ordered Sc0.75In0.25N [Pm-3m, #221] by PW91 (remark: doubtful: it includes the strain energy of another functional's geometry) → energy of mixing from ScN and InN in the Fm-3m structure 55.90 meV/atom